formula & system & functional & remark & adsorption energy of the intact molecule, negative when bound [eV] \\
\hline
amorphous SiO2 with 4.1 OH per nm² & MoO2Cl2 adsorbed on a full inhibitor layer of bis(dimethylamino)dimethylsilane (bound by SiMe2(NMe2)2 + H* → SiC4H12N* + C2H7N; 2.1 per nm²), less one molecule per cell,, 1.45 nm² cell & optB88-vdW//r2SCAN+rVV10 & not checked against measurements; a better pose may have been missed; one patch of a glass that a learned potential made; the reference layer relaxed to a lower form; the slab has a lower form & -0.70 \\